Calculated properties

According to PET-OMAD-S+D3(BJ) (machine-learned potential), orthorhombic BaBiAgSSe$_{2}$ (space group Cmcm) has an enthalpy of formation of -0.97 eV atom⁻¹.
At the r2SCAN level, rhombohedral ordered Mg$_{0.5}$Cd$_{0.5}$Se$_{0.75}$Te$_{0.25}$ (space group R3m) shows a lattice parameter along the a axis of 4.352 Å and a c-axis lattice parameter of 42.63 Å.
According to optB86b-vdW, Bi substituting for Cd in Cu2CdSiS4 (space group Pmn21) (1 in 4) has a total magnetization of the cell of 0.999 μB and a largest atomic spin magnetic moment of 0.443 μB.
According to r2SCAN, a zirconium-on-strontium substitution (ZrSr) in tetragonal Sr$_{4}$YSe$_{5}$ (space group I4/m) (substituted fraction x = 1/16) has a lattice parameter along the a axis of 9.645 Å, a c-axis lattice parameter of 6.113 Å, a ⟨d$_{NN}$⟩ (dopant site, 6-fold coordination) of 2.941 Å and a volumetric strain based on volume per atom of -1.965 %.
According to r2SCAN+rVV10, a neutral zirconium vacancy defect (VZr) in orthorhombic Sc$_{2}$ZrCoCu$_{2}$Al$_{3}$ (space group Amm2) (36-site supercell) has a near-Fermi-level density of states (DOS, window half-width ≈ 0.4 eV) of 0.771 states/eV per atom.
At the HISS+SOC level, the (100) face of orthorhombic NaCa$_{3}$Bi$_{2}$H (space group Immm) (9.2 Å thick layer) shows a calculated electronic band gap of 0.35 eV.
At the MEAM (force field) level, tetragonal V$_{7}$Co (space group I4/mmm) shows a second-order elastic constant C$_{44}$ of 50.74 GPa, a polycrystalline Poisson's ratio ν (Hill average) of 0.347, a longitudinal wave velocity of the polycrystalline aggregate of 5.959 km/s, a transverse acoustic velocity v$_{T}$ in polycrystalline form of 2.882 km/s and an elastic Debye temperature θ$_{D}$ of 407.5 K.
According to PBEsol, the (100) face of monoclinic Zr$_{2}$Ti$_{3}$Ge$_{4}$ (space group P2$_{1}$/c) (13.0 Å thick layer) has a near-Fermi-level density of states (DOS, window half-width ≈ 0.2 eV) of 0.751 states/eV per atom.
At the HSE12s level, a phosphorus-on-boron substitution (PB) in hexagonal Ru$_{7}$B$_{3}$ (space group P6$_{3}$mc) (16.7% P-doped) shows a near-Fermi-level density of states (DOS, window half-width ≈ 0.4 eV) of 0.680 states/eV per atom.
At the HSE03 level, the (10$\bar{1}$1) face of trigonal TiMo$_{2}$ (space group P$\bar{3}$m1) (8.9 Å thick layer) shows an E$_{vac}$ − E$_{F}$ of 3.86 eV.
At the HSE06 level, the (11$\bar{2}$0) face of hexagonal ScZrSnC (space group P6$_{3}$mc) (8.3 Å thick layer) shows a calculated electronic band gap of 0.00 eV.
According to PBEsol+DMFT, Nb3CrAl2C2 (space group P3m1) has a largest lasting magnetic moment of any d shell in the paramagnetic regime of 0.320 μB, a maximum equal-time d-shell moment of 1.972 μB and a quasiparticle mass enhancement factor m*/m$_{b}$ of 1.184.
At the HSE06 level, a neutral boron vacancy defect (VB) in rhombohedral MgB$_{2}$GeO$_{6}$ (space group R$\bar{3}$) (40-site supercell) shows a calculated max. energy gap near E$_{F}$ of 3.084 eV, a calculated gap between the highest occupied and lowest unoccupied levels of 2.659 eV, a total magnetization of the cell of 3 μB and a largest atomic spin magnetic moment of 0.808 μB.
According to rMS-RPBEl, a tantalum-on-yttrium substitution (TaY) in ThSi2-type yttrium disilicide (substituted fraction x = 1/10) (remark: doubtful: it includes the strain energy of another functional's geometry) has a ΔE$_{sub}$ of 2.88 eV.
According to HSE06, a sulfur-on-phosphorus substitution (SP) in monoclinic trimolybdenum phosphide (space group C2) (substituted fraction x = 1/8) (remark: doubtful: it includes the strain energy of another functional's geometry) has a ΔE$_{sub}$ of 1.20 eV.
According to r2SCAN, the (001) face of monoclinic Ni$_{3}$Si$_{4}$ (space group C2/m) (17.9 Å thick layer) has an average nearest-neighbor distance ⟨d$_{NN}$⟩ of 2.285 Å, a height difference between the highest and lowest nuclei in the film of 16.34 Å and a smallest interatomic separation of 2.208 Å.
At the PBEsol level, the (10$\bar{1}$0) face of trigonal Hf$_{2}$Zr$_{3}$N$_{4}$ (space group P$\bar{3}$m1) (5.6 Å thick layer) shows a calculated electronic band gap of 0.00 eV.
According to optB86b-vdW, a lutetium-on-calcium substitution (LuCa) in hexagonal CaCdPH (space group P6$_{3}$mc) (substituted fraction x = 1/8) (remark: doubtful: it includes the strain energy of another functional's geometry) has a ΔE$_{sub}$ of 1.00 eV.
According to optB86b-vdW, Sc3AgRh2Ge3 (space group Amm2) (remark: doubtful: it includes the strain energy of another functional's geometry) has a mixing energy relative to ScRhGe and ScAgGe in the P$\bar{6}$2m structure of 27.57 meV atom⁻¹.
According to PBEsol, a neutral antimony vacancy defect (VSb) (site 6 of 7) in monoclinic InGa$_{5}$AlSb$_{7}$ (space group Cm) (supercell size: 28 atoms, reference: pure elements) has a formation energy of 2.61 eV.
According to MACE-MPA-0 (machine-learned potential), tetragonal GaSn$_{2}$Bi (space group I$\bar{4}$2d) (remark: without LO-TO splitting) has a maximum zone-center phonon frequency (no LO-TO splitting) of 179 cm⁻¹.
According to PBEsol, hexagonal Zr$_{3}$Mn$_{3}$Ge$_{2}$Si (space group P$\bar{6}$2m) has a net magnetic moment μ of 0.69 μB per atom.
At the SOGGA level, the (11$\bar{2}$0) face of rhombohedral Sc$_{4}$Ag$_{2}$ZnGa (space group R$\bar{3}$m) (4.7 Å thick layer) shows a near-Fermi-level density of states (DOS, window half-width ≈ 0.2 eV) of 1.317 states/eV per atom.
According to SevenNet-0 (machine-learned potential), a neutral Si-on-Rh antisite in SrRh2SiAs (space group I4mm) (25-atom cell, from the pure elements) has a formation energy of 1.38 eV.